Computed values

Within r2SCAN, substitutional Fe on the Ni site (Fe_{Ni}) in tetragonal TiRh2Ni (P4/mmm) (1 in every 8 substituted) (remark: doubtful) is found to have a near-Fermi-level density of states (DOS, window half-width ≈ 0.4 eV) of 0.762 states/eV per atom, a DOS spin polarization near E_F of 3.33 %, a net spin magnetisation per cell of 0.425 μ_B and a largest local spin magnetic moment μ_spin of 3.262 μ_B.
rhombohedral Si6C (R3m) was studied in r2SCAN, where its near-Fermi-level density of states (DOS, window half-width ≈ 0.4 eV) equals 0.066 states/eV per atom.
Within SCAN+rVV10, PdSe2 (Pa-3) is found to have a near-Fermi-level density of states (DOS, window half-width ≈ 0.4 eV) of 0.549 states/eV per atom.
Within r2SCAN, Cu substituting for Mn (next to 10 Ir and 2 Mn) in Mn3Ir5 (Cmmm) (1 in 12) is found to have a near-Fermi-level density of states (DOS, window half-width ≈ 0.4 eV) of 0.909 states/eV per atom, a DOS spin polarization near E_F of 42.92 %, a net spin magnetisation per cell of 33.67 μ_B and a largest local spin magnetic moment μ_spin of 3.662 μ_B.
Substitutional C on the P site (C_{P}) in cubic BaIrP (P2_13) (1 in every 16 substituted) was studied in BEEF-vdW, where its near-Fermi-level density of states (DOS, window half-width ≈ 0.4 eV) equals 0.358 states/eV per atom.
A neutral Y vacancy in YAu2GaAl (P4/nmm) (30-atom cell) was studied in LDA, where its near-Fermi-level density of states (DOS, window half-width ≈ 0.4 eV) equals 0.454 states/eV per atom.
Within PBEsol, V3Al (Pm-3n) is found to have a near-Fermi-level density of states (DOS, window half-width ≈ 0.4 eV) of 1.477 states/eV per atom, a DOS spin polarization near E_F of -3.18 % and a largest local spin magnetic moment μ_spin of 0.138 μ_B.
monoclinic Zr2TiMoC4 (C2/m) was studied in LDA, where its near-Fermi-level density of states (DOS, window half-width ≈ 0.4 eV) equals 0.345 states/eV per atom.